{"compound": "Ag4SnSe5", "space_group": "I4/m, no. 87", "system": "(001)-oriented surface, slab thickness = 8.2 Å", "method": "HISS", "D(E) averaged from about 0.2 eV below to about 0.2 eV above EF [states/eV per atom]": 0.472}
{"compound": "Fr3Cu3As2", "space_group": "R-3m", "system": "Sn substituting for As, 1 in 8", "method": "GGA-PBEsol", "remark": "doubtful: the moment doesn't fit the electron count, so bands are partly filled on this k-mesh", "total spin magnetic moment of the cell [μ_B]": 0.750, "maximum local spin moment [μ_B]": 0.083}
{"compound": "Mg2PbS3", "system": "(11-20)-oriented slab, film thickness ~8 Å, plane indexed on the ordered lattice, Sn replacing the outermost Pb atoms", "method": "HSE06 hybrid DFT", "theoretical minimum vertical band gap [eV]": 2.263}
{"compound": "IrCo3", "space_group": "P-6m2, no. 187", "system": "(11-20)-oriented surface, slab thickness = 6.4 Å", "method": "HSE06 hybrid DFT", "theoretical electronic band gap [eV]": 0.00}
{"compound": "4H-SiC", "space_group": "P63mc", "system": "Li substituting for Si (site 1 of 2), 1 in 16", "expt.": "undoped SiC (4H, P63mc): band gap = 3.2 eV (300 K)", "method": "GGA-PBEsol", "remark": "doubtful: the moment doesn't fit the electron count, so bands are partly filled on this k-mesh", "theoretical widest DOS gap near the Fermi level EF [eV]": 0.977, "theoretical HOMO-LUMO gap [eV]": 0.000}
{"compound": "In4AlN5", "space_group": "Cm, no. 8", "system": "(010)-oriented surface, slab thickness = 6.9 Å", "method": "r2SCAN+D3(BJ)", "E_surf [J/m^2]": 1.80}
{"compound": "MgNi2O4", "space_group": "C2/m, no. 12", "method": "r2SCAN meta-GGA", "remark": "doubtful: the average over energy may be far from the value at the Fermi level itself, and can even change the other way", "D(E) averaged from about 0.4 eV below to about 0.4 eV above EF [states/eV per atom]": 0.207}
{"compound": "RuFeIr3", "space_group": "C2/m, no. 12", "system": "(100)-oriented surface, slab thickness = 9.7 Å", "method": "TM", "remark": "doubtful: it includes the strain energy of another functional's geometry", "E_surf [J/m^2]": 3.40}
{"compound": "Sr2Zn6Ga3", "space_group": "P-62m, no. 189", "method": "r2SCAN+D3(BJ)-ATM", "remark": "doubtful: it includes the strain energy of another functional's geometry", "enthalpy of formation [eV atom⁻¹]": -0.30}
{"compound": "MoReS4", "space_group": "Pc, no. 7", "system": "two-dimensional crystal, number of layers: 1", "method": "optB88-vdW", "D(E) averaged from about 0.2 eV below to about 0.2 eV above EF [states/eV per atom]": 0.599}
{"compound": "Ba4AgAuO6", "space_group": "Cmcm", "system": "P substituting for O (site 3 of 3), 1 in 12", "method": "DD-RSH-CAM", "remark": "doubtful", "theoretical widest DOS gap near the Fermi level EF [eV]": 1.706, "total spin magnetic moment of the cell [μ_B]": 0.000, "maximum local spin moment [μ_B]": 0.001}
{"compound": "Cs3AuO", "space_group": "P6_3/mmc, no. 194", "system": "nitrogen-for-oxygen substitution, 1 in every 6 substituted", "method": "PBEsol+SOC", "total spin magnetic moment of the cell [μ_B]": 0.997, "maximum local spin moment [μ_B]": 0.635, "largest absolute orbital contribution to an atom's magnetic moment [μ_B]": 0.000}
{"compound": "Ti2InN MAX phase", "method": "HSE12s", "D(E) averaged from about 0.4 eV below to about 0.4 eV above EF [states/eV per atom]": 0.370}
{"compound": "YPt2Ge", "space_group": "P6_3/mmc, no. 194", "system": "(10-10)-oriented surface, slab thickness = 15.0 Å", "method": "r2SCAN+SOC", "E_vac − EF [eV]": 3.70}
{"compound": "Sr2MgIn2", "space_group": "P4/mbm, no. 127", "method": "r2SCAN+D3(BJ)", "enthalpy of formation [eV atom⁻¹]": -0.39}
{"compound": "Sc2AsS", "space_group": "R-3m, no. 166", "method": "GGA-PBEsol", "mean atomic volume [Å³ per atom]": 18.4}
{"compound": "InGa3Al2As6", "space_group": "C2, no. 5", "system": "(100)-oriented surface, slab thickness = 18.2 Å", "method": "TASK", "conduction band minimum below the vacuum level [eV]": 3.58}
{"compound": "Mn2CoGa", "space_group": "F-43m", "method": "SOGGA", "D(E) averaged from about 0.4 eV below to about 0.4 eV above EF [states/eV per atom]": 1.057, "spin polarization around the Fermi energy [%]": -26.07, "maximum local spin moment [μ_B]": 3.134}
{"compound": "Sn3Pt2S10", "space_group": "C2/m", "method": "mBEEF", "electron band mass [m_0]": 0.80}
{"compound": "Ti2Ni2Zn3", "space_group": "R-3m", "system": "(0001) surface, 12.4 Å film", "method": "HSE06 hybrid DFT", "D(E) averaged from about 0.2 eV below to about 0.2 eV above EF [states/eV per atom]": 0.555}
{"compound": "Ti4Ni7Ge6", "space_group": "Im-3m", "system": "Mn substituting for Ni (6-fold site), 1 in 14", "method": "HSE06 hybrid DFT", "D(E) averaged from about 0.4 eV below to about 0.4 eV above EF [states/eV per atom]": 0.556}
{"compound": "YbRh2Si2", "space_group": "I4/mmm", "system": "neutral Rh vacancy, 25-atom cell", "method": "HSE06 hybrid DFT", "remark": "doubtful", "D(E) averaged from about 0.4 eV below to about 0.4 eV above EF [states/eV per atom]": 0.353}
{"compound": "BaMoO4", "space_group": "C2/c, no. 15", "system": "arsenic-for-molybdenum substitution, 1 in every 4 substituted", "expt.": "undoped BaMoO4 (scheelite, I41/a): optical gap = 4.47 eV (powder, ball-milled 30 min at 850 rpm, crystallite size 27 nm, UV-Vis absorption)", "method": "B3LYP", "theoretical widest DOS gap near the Fermi level EF [eV]": 4.286, "theoretical HOMO-LUMO gap [eV]": 1.187, "total spin magnetic moment of the cell [μ_B]": 1, "maximum local spin moment [μ_B]": 0.216}
{"compound": "La3In2Ga2", "space_group": "C2/m, no. 12", "system": "(010)-oriented surface, slab thickness = 10.4 Å", "method": "optPBE-vdW", "D(E) averaged from about 0.2 eV below to about 0.2 eV above EF [states/eV per atom]": 1.011}
{"compound": "Co4ZrNbGe4", "space_group": "Cmmm, no. 65", "method": "HISS+SOC", "theoretical electronic band gap [eV]": 0.00}
{"compound": "demicheleite-(Cl) (BiSCl)", "system": "germanium-for-bismuth substitution, 1 in every 8 substituted", "expt.": "undoped BiSCl (SbSI type, Pnma): band gap = 1.89 eV", "method": "HSE06+D3(BJ)", "remark": "doubtful", "theoretical widest DOS gap near the Fermi level EF [eV]": 1.421}
{"compound": "Sc6S5", "space_group": "C2/m", "method": "optB88-vdW", "theoretical electronic band gap [eV]": 0.00}
{"compound": "Ga5Al2P3Sb4", "space_group": "Cm, no. 8", "system": "germanium-for-gallium substitution (site 3 of 5), 1 in every 15 substituted", "method": "r2SCAN+D3(BJ)-ATM", "remark": "doubtful", "total spin magnetic moment of the cell [μ_B]": 0.375, "maximum local spin moment [μ_B]": 0.046}
{"compound": "MoSi2-type Au2Al", "system": "(101)-oriented surface, slab thickness = 9.3 Å", "method": "vdW-DF", "D(E) averaged from about 0.2 eV below to about 0.2 eV above EF [states/eV per atom]": 0.331}
{"compound": "ZrTi6N7", "space_group": "I4/mmm", "system": "Cl substituting for N (site 1 of 4), 14.3% Cl", "method": "r2SCAN meta-GGA", "D(E) averaged from about 0.4 eV below to about 0.4 eV above EF [states/eV per atom]": 0.436}
{"compound": "ScOsGe", "space_group": "P-62m, no. 189", "system": "silicon-for-germanium substitution (next to 6 Os and 3 Sc), 1 in every 9 substituted", "method": "MACE-MPA-0 (machine-learned potential)", "substitution energy E_sub [eV]": -1.18}
{"compound": "SrAgVTe3", "space_group": "P2_1/m, no. 11", "system": "neutral vanadium antisite on the tellurium site (next to 1 Ag and 2 V), 24-site supercell", "method": "PBEsol+DMFT", "largest local d moment surviving at long times in the paramagnet [μ_B]": 3.199, "maximum instantaneous local moment of a d shell [μ_B]": 3.355}